First-principles data

Formula; Space group; System; Method; Remark; Result
BeCdSnSiP4; I-4, tetragonal; -; DFT (LDA); doubtful: it includes the strain energy of another functional's geometry; E_form -0.2 eV atom⁻¹
Ca2AuNi2; Immm, orthorhombic; -; DFT-r2SCAN; -; "λ_ep 0.162; conduction-electron mean free path at 300 K 13.87 nm"
V4Ni; Fmmm, orthorhombic; -; PET-OMat-S (machine-learned potential); -; max. Γ phonon freq. (computed cell) 295.9 cm-1
ScIn2N3; P-3m1, trigonal; -1% equibiaxial strain in (0001); DFT-r2SCAN; -; out-of-plane strain ε_⊥ for the (0001) orientation 0.524 %
LiYSSe; R3m, rhombohedral; -; PET-OMAD-S+D3(BJ) (machine-learned potential); -; "isotropic shear modulus μ (Hill approximation) 34.25 GPa; isotropic Young's modulus in the Voigt–Reuss–Hill (VRH) scheme 84.61 GPa; c11 113.4 GPa; c12 29.68 GPa; c13 29.38 GPa; c33 81.28 GPa"
Cd3ZnSe4; Cm, monoclinic; -; DFT-r2SCAN; -; direction-averaged hole mass m_h (harmonic mean) 0.299 m0
ZrNb2Mo; P4/mmm, tetragonal; -; DFT-r2SCAN; -; "basal-plane resistivity due to electron-phonon scattering at 300 K 24.99 uOhm cm; c-axis electron-phonon resistivity at 300 K 32.90 uOhm cm; λ_ep 0.972; conduction-electron mean free path at 300 K 2.964 nm"
Y3IrZn2; P4/mmm; -; WC; -; E_form -0.5 eV atom⁻¹
CuSc4C2S; P-6m2, hexagonal; -; PET-OMat-S (machine-learned potential); -; bulk modulus B 97 GPa
ZrVSi; P4/nmm, tetragonal; -; DFT (LDA); without LO-TO splitting; highest optical phonon frequency at Γ 390 cm-1
MgHg3RhNi; C2/m; -; DFT-PBEsol; without LO-TO splitting; highest optical phonon frequency at Γ 307 cm-1
SnGeSi4; Imm2; -; DFT-PBEsol; -; average volume per atom 23 Å3/atom
Sb4O2S2TeSe; Cm; -; BEEF-vdW; -; E_form -0.6 eV atom⁻¹
Pt6AuAs; Fm-3m, cubic; -; PET-OMat-S (machine-learned potential); -; "isotropic shear modulus μ (Hill approximation) 17.96 GPa; isotropic Young's modulus in the Voigt–Reuss–Hill (VRH) scheme 52.36 GPa; c11 217.2 GPa; c12 198.8 GPa; c44 27.99 GPa; isotropic Poisson ratio (VRH) 0.457"
Mn2GeS4; I-42m, tetragonal; -; DFT-PBEsol; -; E_form -0.5 eV atom⁻¹
Ti2Co3NiAl6; I4mm, tetragonal; at 1.5 GPa; OFR2; -; theoretical E_gap 0.0 eV
barium metatantalate; P-31m, trigonal; +1.6% biaxial strain parallel to (0001), zero out-of-plane strain; PET-OMat-S (machine-learned potential); -; "E_strained − E_unstrained 7.779 meV/atom; direction-averaged in-plane stress σ_ip (positive for tension) 4.695 GPa"
Be2Si2P3As; C2; -; N12; -; E_form -0.3 eV atom⁻¹
Co2ZrSi2; Fmmm, orthorhombic; -; DFT-r2SCAN; -; theoretical E_gap 0.0 eV
AgRhS2; R-3m, rhombohedral; -; PBEsol+DMFT; -; "largest lasting magnetic moment of any d shell in the paramagnetic regime 0.031 μB; largest instantaneous d-shell moment m_inst 1.162 μB"
Al3NPSb; P3m1, trigonal; -; DFT-PBEsol; doubtful; "density of states within about 0.2 eV of the Fermi energy 0.217 states/eV per atom; unscreened plasma frequency along c 2.892 eV"
HfTaPd10; C2/m, monoclinic; -; DFT-HSE06; -; E_form -0.7 eV atom⁻¹
Ca3MgAs2N6; P1, triclinic; -; DFT-PBEsol; -; static relative permittivity 11
RbMg4Sb3; P4/mmm, tetragonal; -; DFT-r2SCAN; -; softest optical mode frequency at q = 0 (negative if unstable) 40.17 cm-1
In3Al2NP4; Imm2, orthorhombic; -; DFT-PBEsol; -; E_form -0.4 eV atom⁻¹
ScCoFeGe2; I-4m2, tetragonal; -2.25% equibiaxial strain in (001); r2SCAN+rVV10; -; "density of states within about 0.2 eV of the Fermi energy 0.627 states/eV per atom; E_strained − E_unstrained 12.54 meV/atom; direction-averaged in-plane stress σ_ip (positive for tension) -5.901 GPa"
Mg2ZrO4; Pbam, orthorhombic; -; MACE-MPA-0 (machine-learned potential); -; average volume per atom 12 Å3/atom
NaO2Cl; C2/c, monoclinic; under uniaxial strain of +0.5% in the [001] direction; DFT-PBEsol; -; "E_strained − E_unstrained 0.053 meV/atom; uniaxial normal stress (compression negative) 0.225 GPa"
BeHgZnS3; Imm2, orthorhombic; -; DFT (LDA); -; E_form -0.7 eV atom⁻¹
hexagonal-diamond germanium; -; under uniaxial strain of +1% in the [1-100] direction; Tersoff (force field); -; "E_strained − E_unstrained 1.004 meV/atom; uniaxial normal stress (compression negative) 1.419 GPa"
YNb2Ge2; I4/mmm, tetragonal; -; DFT (LDA); -; average volume per atom 19 Å3/atom
BaSrSbCl; R3m; -; GLLB-SC; -; theoretical E_gap 2.4 eV